- HgSe3Zn2 [Cc], Sb_Se defect: r2SCAN+rVV10, against HSE06's band edges acceptor transition level relative to the valence band maximum 0.66 eV, deepest defect level measured from the nearest band edge 0.66 eV
- ZrSnO4 [Cmmm], Y on Zr's site: r2SCAN, against HSE06's band edges acceptor transition level relative to the valence band maximum 0.67 eV, deepest defect level measured from the nearest band edge 0.67 eV
- Te2SeO7 [Pmn21], Ge on Se's site: r2SCAN+rVV10, against HSE06's band edges acceptor transition level relative to the valence band maximum 1.40 eV, deepest defect level measured from the nearest band edge 1.40 eV, defect luminescence band maximum 2.21 eV, classical capture barrier 1.27 eV
- Se2TeZn3 [Cc], Sb_Se defect: r2SCAN+rVV10, against HSE06's band edges acceptor transition level relative to the valence band maximum 0.80 eV, deepest defect level measured from the nearest band edge 0.80 eV, defect luminescence band maximum 1.20 eV, classical capture barrier 1.35 eV
- Bi3STe2 [P-3m1], Cl_i defect: a hydrogen-like model (on r2SCAN+rVV10's band mass) (remark: a hydrogen-like estimate) acceptor transition level relative to the valence band maximum 0.00 eV, deepest defect level measured from the nearest band edge 0.00 eV
- CaFe2O4-type O4SrY2, K_Sr defect: r2SCAN, against HSE06's band edges acceptor transition level relative to the valence band maximum 0.74 eV, deepest defect level measured from the nearest band edge 0.74 eV
- As4GeTe7 [P-3m1], Cu_As defect: a hydrogen-like model (on r2SCAN+rVV10's band mass) (remark: a hydrogen-like estimate) acceptor transition level relative to the valence band maximum 0.00 eV, deepest defect level measured from the nearest band edge 0.00 eV
- AsBePSi [Cc], C_P defect: a hydrogen-like model (on r2SCAN's band mass) (remark: a hydrogen-like estimate) acceptor transition level relative to the valence band maximum 0.05 eV, deepest defect level measured from the nearest band edge 0.05 eV
- MoO12Y6 [R-3], Ba_Y defect: r2SCAN, against HSE06's band edges acceptor transition level relative to the valence band maximum 1.25 eV
- CuAu-ordered AlAs2In, Cd_Al defect: r2SCAN+rVV10, against HSE06's band edges acceptor transition level relative to the valence band maximum 0.07 eV, deepest defect level measured from the nearest band edge 0.07 eV
- Ag3Ge3P6Sn2 [I-43m], N_i defect: a hydrogen-like model (on r2SCAN's band mass) (remark: a hydrogen-like estimate) acceptor transition level relative to the valence band maximum 0.02 eV, deepest defect level measured from the nearest band edge 0.02 eV
- As2Ge2Se5 [P-3m1], Mg_As defect: a hydrogen-like model (on r2SCAN+rVV10's band mass) (remark: a hydrogen-like estimate) acceptor transition level relative to the valence band maximum 0.00 eV, deepest defect level measured from the nearest band edge 0.00 eV
- CdInPSe [R3m], Fe_In defect: r2SCAN+rVV10, against HSE06's band edges acceptor transition level relative to the valence band maximum 1.15 eV, deepest defect level measured from the nearest band edge 0.21 eV
- BaO6Te2 [Cmcm], Sb_Te defect: r2SCAN, against HSE06's band edges acceptor transition level relative to the valence band maximum 1.03 eV, deepest defect level measured from the nearest band edge 1.03 eV
- enargite-type Cu3PSe4, Si_i defect: r2SCAN, against HSE06's band edges acceptor transition level relative to the valence band maximum 0.51 eV, deepest defect level measured from the nearest band edge 0.51 eV
- As4Be2SiSn [I-4], Ga_Si defect: a hydrogen-like model (on r2SCAN's band mass) (remark: a hydrogen-like estimate) acceptor transition level relative to the valence band maximum 0.03 eV, deepest defect level measured from the nearest band edge 0.03 eV
- CCuNS [P6_3mc], Se_S defect: r2SCAN, against HSE06's band edges acceptor transition level relative to the valence band maximum 2.21 eV, deepest defect level measured from the nearest band edge 0.99 eV
- InScSe2 [R-3m], Sr_Sc defect: a hydrogen-like model (on r2SCAN+rVV10's band mass) (remark: a hydrogen-like estimate) acceptor transition level relative to the valence band maximum 0.00 eV, deepest defect level measured from the nearest band edge 0.00 eV
- Cu2Se2SiTe2Zn [C2], Li_Zn defect: a hydrogen-like model (on r2SCAN's band mass) (remark: a hydrogen-like estimate) acceptor transition level relative to the valence band maximum 0.05 eV, deepest defect level measured from the nearest band edge 0.05 eV
- GeO8Sn3 [Immm], Mn_Ge defect: r2SCAN, against HSE06's band edges acceptor transition level relative to the valence band maximum 2.83 eV, deepest defect level measured from the nearest band edge 0.04 eV
- As3Ba3OTa [Pnma], Pb_As defect: r2SCAN+rVV10, against HSE06's band edges acceptor transition level relative to the valence band maximum 0.91 eV, deepest defect level measured from the nearest band edge 0.73 eV, defect luminescence band maximum 0.53 eV, classical capture barrier 0.35 eV
- AsBe2P3Sn2 [C2], Cu_Be defect: r2SCAN, against HSE06's band edges acceptor transition level relative to the valence band maximum 0.16 eV, deepest defect level measured from the nearest band edge 0.16 eV
- ZnCN2 [I-42d], interstitial F: r2SCAN, against HSE06's band edges acceptor transition level relative to the valence band maximum 1.22 eV, deepest defect level measured from the nearest band edge 1.22 eV
- Ca3Cu2Mg2P4 [P-3m1], Cl_i defect: a hydrogen-like model (on r2SCAN's band mass) (remark: a hydrogen-like estimate) acceptor transition level relative to the valence band maximum 0.02 eV, deepest defect level measured from the nearest band edge 0.02 eV